According to ωB97M-V//ωB97X-D3(BJ), gaseous TaO(OH)(OtBu)2 (name: bis(tert-butoxo)(hydroxo)oxotantalum) (remark: the ion is at best metastable) has a contribution of carbon 2p atomic orbitals to the molecular orbital holding the excess electron in the dissociated anion of 70 %, a contribution of hydrogen 1s atomic orbitals to the molecular orbital holding the excess electron in the dissociated anion of 26 % and a square root of the mean-square radius of the fragmented anion's excess-electron orbital of 1.6 angstrom.